DFT results

formula  case  functional  result
gaseous CHBr3  name: tribromomethane  ωB97M-V//ωB97X-D3(BJ)  proportion of Br 4p character in the extra electron's orbital in the optimised anion structure 66 %; proportion of C 2p character in the extra electron's orbital in the optimised anion structure 23 %; proportion of C 2s character in the extra electron's orbital in the optimised anion structure 8 %; RMS radius of the excess-electron orbital in the relaxed anion 2.1 Å
gaseous GeBr4  name: germanium tetrabromide  ωB97M-V//ωB97X-D3(BJ)  proportion of Br 4p character in the extra electron's orbital in the optimised anion structure 61 %; proportion of Ge 4s character in the extra electron's orbital in the optimised anion structure 30 %; proportion of Ge 4p character in the extra electron's orbital in the optimised anion structure 6 %; RMS radius of the excess-electron orbital in the relaxed anion 2.6 Å